DFT results

With a dielectric-dependent hybrid with spin–orbit coupling, we obtain for a β-(Al0.25Ga0.75)2O3/β-Al1.5In0.25Ga0.25O3 heterostructure on a (010) β-Ga2O3 substrate a conduction band lineup (β-Al1.5In0.25Ga0.25O3 measured from β-(Al0.25Ga0.75)2O3) of 0.456 eV, a computed energy gap of β-(Al0.25Ga0.75)2O3 of 5.44 eV and a computed energy gap of β-Al1.5In0.25Ga0.25O3 of 6.18 eV.
Calculations on a GaAsP (50% P)/ZnSe heterostructure on a (110) Ge substrate with HSE06 with spin–orbit coupling (remark: this method failed a lab check: barrier for electrons) yield a conduction band lineup (ZnSe measured from GaAs0.5P0.5) of -0.0970 eV.
With HSE06 with spin–orbit coupling, we obtain for an AlGaAs (6.25% Al)/InAlP (18.75% In) heterostructure on a (001) GaAs substrate a conduction band lineup (In0.1875Al0.8125P measured from Al0.0625Ga0.9375As) of -0.171 eV, a valence band lineup (Al0.0625Ga0.9375As measured from In0.1875Al0.8125P) of 0.836 eV, a computed energy gap of Al0.0625Ga0.9375As of 1.37 eV and a computed energy gap of In0.1875Al0.8125P of 2.04 eV.
Calculations on an In0.5Ga0.5P0.75Sb0.25/AlP heterostructure on a (001) GaAs substrate with HSE06 with spin–orbit coupling yield a conduction band lineup (AlP measured from In0.5Ga0.5P0.75Sb0.25) of -0.420 eV, a valence band lineup (In0.5Ga0.5P0.75Sb0.25 measured from AlP) of 1.12 eV, a computed energy gap of In0.5Ga0.5P0.75Sb0.25 of 1.19 eV and a computed energy gap of AlP of 1.89 eV.
With a dielectric-dependent hybrid with spin–orbit coupling, we obtain for a Ba0.5Ca0.5HfO3/KNbO3 heterostructure on a (001) Ba0.5Ca0.5HfO3 substrate (remark: this method failed a lab check: barrier for electrons) a conduction band lineup (KNbO3 measured from Ba0.5Ca0.5HfO3) of -2.65 eV.
With a dielectric-dependent hybrid with spin–orbit coupling, we obtain for a β-(In0.125Ga0.875)2O3/β-AlGaO3 heterostructure on a (010) β-Al0.25Ga1.75O3 substrate a conduction band lineup (β-AlGaO3 measured from β-(In0.125Ga0.875)2O3) of 1.35 eV, a computed energy gap of β-(In0.125Ga0.875)2O3 of 4.88 eV and a computed energy gap of β-AlGaO3 of 6.19 eV.
With HSE06 with spin–orbit coupling, we obtain for an Al0.8125Ga0.1875As0.3125P0.6875/ZnSSe (75% Se) heterostructure on a (110) GaAs0.6875P0.3125 substrate (remark: this method failed a lab check: barrier for electrons) a conduction band lineup (ZnS0.25Se0.75 measured from Al0.8125Ga0.1875As0.3125P0.6875) of -0.0336 eV.
Calculations on a SiSn (12.5% Sn)/SiGe (9.375% Ge) heterostructure on a (001) Si substrate with HSE06 with spin–orbit coupling yield a conduction band lineup (Si0.90625Ge0.09375 measured from Si0.875Sn0.125) of 0.0577 eV, a valence band lineup (Si0.875Sn0.125 measured from Si0.90625Ge0.09375) of 0.389 eV, a computed energy gap of Si0.875Sn0.125 of 0.600 eV and a computed energy gap of Si0.90625Ge0.09375 of 1.05 eV.
Calculations on an InGaN (25% In)/InAlN (12.5% In) heterostructure on a (10−10) GaN substrate with HSE06 with spin–orbit coupling yield a conduction band lineup (In0.125Al0.875N measured from In0.25Ga0.75N) of 1.11 eV, a computed energy gap of In0.25Ga0.75N of 2.43 eV and a computed energy gap of In0.125Al0.875N of 4.14 eV.
With HSE06 with spin–orbit coupling, we obtain for In0.4375Ga0.5625As/In0.1875Al0.8125P on GaAs(001) a conduction band lineup (In0.1875Al0.8125P measured from In0.4375Ga0.5625As) of 0.244 eV, a valence band lineup (In0.4375Ga0.5625As measured from In0.1875Al0.8125P) of 1.01 eV, a computed energy gap of In0.4375Ga0.5625As of 0.784 eV and a computed energy gap of In0.1875Al0.8125P of 2.04 eV.
Calculations on a GaAsP (18.75% P)/InGaAs (12.5% In) heterostructure on a (001) GaAs substrate with HSE06 with spin–orbit coupling yield a conduction band lineup (In0.125Ga0.875As measured from GaAs0.8125P0.1875) of -0.249 eV, a valence band lineup (GaAs0.8125P0.1875 measured from In0.125Ga0.875As) of -0.121 eV, a computed energy gap of GaAs0.8125P0.1875 of 1.46 eV and a computed energy gap of In0.125Ga0.875As of 1.09 eV.
Calculations on an Al0.0625Ga0.9375As0.5625Sb0.4375/GaAsSb (50% Sb) heterostructure on a (001) InP substrate with HSE06 with spin–orbit coupling yield a conduction band lineup (GaAs0.5Sb0.5 measured from Al0.0625Ga0.9375As0.5625Sb0.4375) of 0.0154 eV, a valence band lineup (Al0.0625Ga0.9375As0.5625Sb0.4375 measured from GaAs0.5Sb0.5) of -0.0384 eV, a computed energy gap of Al0.0625Ga0.9375As0.5625Sb0.4375 of 0.764 eV and a computed energy gap of GaAs0.5Sb0.5 of 0.741 eV.
Calculations on a SiGe (21.875% Ge)/SiGe (9.375% Ge) heterostructure on a (001) Si substrate with HSE06 with spin–orbit coupling yield a conduction band lineup (Si0.90625Ge0.09375 measured from Si0.78125Ge0.21875) of -0.0399 eV, a valence band lineup (Si0.78125Ge0.21875 measured from Si0.90625Ge0.09375) of 0.130 eV, a computed energy gap of Si0.78125Ge0.21875 of 0.956 eV and a computed energy gap of Si0.90625Ge0.09375 of 1.05 eV.
With HSE06 with spin–orbit coupling, we obtain for an In0.375Ga0.625As0.875Sb0.125/Al0.75Ga0.25As0.4375Sb0.5625 heterostructure on a (001) InP substrate a conduction band lineup (Al0.75Ga0.25As0.4375Sb0.5625 measured from In0.375Ga0.625As0.875Sb0.125) of 0.942 eV, a valence band lineup (In0.375Ga0.625As0.875Sb0.125 measured from Al0.75Ga0.25As0.4375Sb0.5625) of 0.0416 eV, a computed energy gap of In0.375Ga0.625As0.875Sb0.125 of 0.502 eV and a computed energy gap of Al0.75Ga0.25As0.4375Sb0.5625 of 1.49 eV.
Calculations on a β-Al0.5In0.25Ga1.25O3/β-Al1.5In0.25Ga0.25O3 heterostructure on a (001) β-Al0.5In0.25Ga1.25O3 substrate with a dielectric-dependent hybrid with spin–orbit coupling yield a conduction band lineup (β-Al1.5In0.25Ga0.25O3 measured from β-Al0.5In0.25Ga1.25O3) of 0.644 eV, a computed energy gap of β-Al0.5In0.25Ga1.25O3 of 5.11 eV and a computed energy gap of β-Al1.5In0.25Ga0.25O3 of 6.15 eV.
With HSE06 with spin–orbit coupling, we obtain for a HgZnTe (6.25% Hg)/MgS heterostructure on a (110) Hg0.1875Cd0.8125S substrate a conduction band lineup (MgS measured from Hg0.0625Zn0.9375Te) of -0.290 eV, a valence band lineup (Hg0.0625Zn0.9375Te measured from MgS) of 2.52 eV, a computed energy gap of Hg0.0625Zn0.9375Te of 1.76 eV and a computed energy gap of MgS of 3.98 eV.
With HSE06 with spin–orbit coupling, we obtain for ZnTe/InP on InAs0.3125P0.6875(110) (remark: this method failed a lab check: barrier for electrons) a conduction band lineup (InP measured from ZnTe) of -1.22 eV.
With HSE06 with spin–orbit coupling, we obtain for an InGaAs (81.25% In)/In0.4375Al0.125Ga0.4375As heterostructure on a (001) InP substrate a conduction band lineup (In0.4375Al0.125Ga0.4375As measured from In0.8125Ga0.1875As) of 0.285 eV, a valence band lineup (In0.8125Ga0.1875As measured from In0.4375Al0.125Ga0.4375As) of 0.131 eV, a computed energy gap of In0.8125Ga0.1875As of 0.421 eV and a computed energy gap of In0.4375Al0.125Ga0.4375As of 0.837 eV.
Calculations on a CdSeTe (68.75% Te)/InPSb (37.5% Sb) heterostructure on a (110) CdSe0.6875Te0.3125 substrate with HSE06 with spin–orbit coupling (remark: this method failed a lab check: barrier for electrons) yield a conduction band lineup (InP0.625Sb0.375 measured from CdSe0.3125Te0.6875) of -0.499 eV.
Calculations on Al0.625Ga0.375As0.875Sb0.125/In0.5Ga0.5P on GaAs(001) with HSE06 with spin–orbit coupling yield a conduction band lineup (In0.5Ga0.5P measured from Al0.625Ga0.375As0.875Sb0.125) of -0.111 eV, a valence band lineup (Al0.625Ga0.375As0.875Sb0.125 measured from In0.5Ga0.5P) of 0.438 eV, a computed energy gap of Al0.625Ga0.375As0.875Sb0.125 of 1.61 eV and a computed energy gap of In0.5Ga0.5P of 1.94 eV.
Calculations on an InGaAs (43.75% In)/In0.5Al0.5As0.75P0.25 heterostructure on a (001) GaAs substrate with HSE06 with spin–orbit coupling yield a conduction band lineup (In0.5Al0.5As0.75P0.25 measured from In0.4375Ga0.5625As) of 0.569 eV, a valence band lineup (In0.4375Ga0.5625As measured from In0.5Al0.5As0.75P0.25) of 0.399 eV, a computed energy gap of In0.4375Ga0.5625As of 0.784 eV and a computed energy gap of In0.5Al0.5As0.75P0.25 of 1.75 eV.
With HSE06 with spin–orbit coupling, we obtain for an AlGaAs (12.5% Al)/GaAsSb (25% Sb) heterostructure on a (001) GaAs substrate a conduction band lineup (GaAs0.75Sb0.25 measured from Al0.125Ga0.875As) of -0.0407 eV, a valence band lineup (Al0.125Ga0.875As measured from GaAs0.75Sb0.25) of -0.457 eV, a computed energy gap of Al0.125Ga0.875As of 1.44 eV and a computed energy gap of GaAs0.75Sb0.25 of 0.941 eV.
With a dielectric-dependent hybrid with spin–orbit coupling, we obtain for a BiAl0.75Sc0.25O3/NaSbO3 heterostructure on a (001) LaAlO3 substrate (remark: this method failed a lab check: barrier for electrons) a conduction band lineup (NaSbO3 measured from BiAl0.75Sc0.25O3) of -1.10 eV.
With HSE06 with spin–orbit coupling, we obtain for a ZnO/MgZnO (37.5% Mg) heterostructure on a (10−10) ZnO substrate a conduction band lineup (Mg0.375Zn0.625O measured from ZnO) of 0.490 eV, a computed energy gap of ZnO of 2.47 eV and a computed energy gap of Mg0.375Zn0.625O of 3.31 eV.
Calculations on an InGaAs (56.25% In)/In0.5Al0.25Ga0.25As heterostructure on a (001) InP substrate with HSE06 with spin–orbit coupling yield a conduction band lineup (In0.5Al0.25Ga0.25As measured from In0.5625Ga0.4375As) of 0.269 eV, a valence band lineup (In0.5625Ga0.4375As measured from In0.5Al0.25Ga0.25As) of 0.143 eV, a computed energy gap of In0.5625Ga0.4375As of 0.601 eV and a computed energy gap of In0.5Al0.25Ga0.25As of 1.01 eV.
With HSE06 with spin–orbit coupling, we obtain for Al0.0625Ga0.9375As/GaAs0.75Sb0.25 on GaAs(001) a conduction band lineup (GaAs0.75Sb0.25 measured from Al0.0625Ga0.9375As) of -0.0118 eV, a valence band lineup (Al0.0625Ga0.9375As measured from GaAs0.75Sb0.25) of -0.420 eV, a computed energy gap of Al0.0625Ga0.9375As of 1.37 eV and a computed energy gap of GaAs0.75Sb0.25 of 0.941 eV.
With HSE06 with spin–orbit coupling, we obtain for In0.0625Ga0.9375As0.5625Sb0.4375/In0.125Al0.75Ga0.125As0.6875Sb0.3125 on InP(001) a conduction band lineup (In0.125Al0.75Ga0.125As0.6875Sb0.3125 measured from In0.0625Ga0.9375As0.5625Sb0.4375) of 0.512 eV, a valence band lineup (In0.0625Ga0.9375As0.5625Sb0.4375 measured from In0.125Al0.75Ga0.125As0.6875Sb0.3125) of 0.450 eV, a computed energy gap of In0.0625Ga0.9375As0.5625Sb0.4375 of 0.648 eV and a computed energy gap of In0.125Al0.75Ga0.125As0.6875Sb0.3125 of 1.61 eV.
With HSE06 with spin–orbit coupling, we obtain for a GaN/InGaN (25% In) heterostructure on a (0001) In0.125Ga0.875N substrate a conduction band lineup (In0.25Ga0.75N measured from GaN) of -0.568 eV, a computed energy gap of GaN of 3.04 eV and a computed energy gap of In0.25Ga0.75N of 2.29 eV.
Calculations on Ge0.90625Sn0.09375/Si0.46875Ge0.53125 on Si0.25Ge0.75(001) with HSE06 with spin–orbit coupling yield a conduction band lineup (Si0.46875Ge0.53125 measured from Ge0.90625Sn0.09375) of -0.190 eV, a valence band lineup (Ge0.90625Sn0.09375 measured from Si0.46875Ge0.53125) of 0.598 eV, a computed energy gap of Ge0.90625Sn0.09375 of 0.428 eV and a computed energy gap of Si0.46875Ge0.53125 of 0.836 eV.
With HSE06 with spin–orbit coupling, we obtain for In0.9375Ga0.0625As/GaSb on In0.875Al0.125As(001) a conduction band lineup (GaSb measured from In0.9375Ga0.0625As) of 0.964 eV, a valence band lineup (In0.9375Ga0.0625As measured from GaSb) of -0.632 eV, a computed energy gap of In0.9375Ga0.0625As of 0.322 eV and a computed energy gap of GaSb of 0.655 eV.
Calculations on a β-(Al0.25Ga0.75)2O3/β-Al1.25In0.25Ga0.5O3 heterostructure on a (−201) β-(Al0.25Ga0.75)2O3 substrate with a dielectric-dependent hybrid with spin–orbit coupling yield a conduction band lineup (β-Al1.25In0.25Ga0.5O3 measured from β-(Al0.25Ga0.75)2O3) of 0.416 eV, a computed energy gap of β-(Al0.25Ga0.75)2O3 of 5.55 eV and a computed energy gap of β-Al1.25In0.25Ga0.5O3 of 6.02 eV.
Calculations on an In0.125Al0.75Ga0.125N/GaN heterostructure on a (0001) GaN substrate with HSE06 with spin–orbit coupling yield a conduction band lineup (GaN measured from In0.125Al0.75Ga0.125N) of -0.494 eV, a computed energy gap of In0.125Al0.75Ga0.125N of 4.08 eV and a computed energy gap of GaN of 3.22 eV.